Calculated properties

- glassy InGaZnO₄, H atom (neighbours Zn at 1.63 Å (which has 3 O), Ga at 1.68 Å (4 O); nearest O at 2.49 and 2.50 Å) at an O vacancy holding two H (charge 0; as two H on metals; the missing O was bonded to 2 Ga and 1 Zn; nearest metals Ga at 1.9 Å, Zn at 2.1 Å, Ga at 2.5 Å, Ga at 3.1 Å and Zn at 3.4 Å): r2SCAN meta-GGA (remark: such values missed their lab check, which had only other elements; a learned potential made the glass) ²H NMR quadrupolar coupling parameter C_Q 0.079 MHz, asymmetry parameter η of the electric field gradient tensor 0.34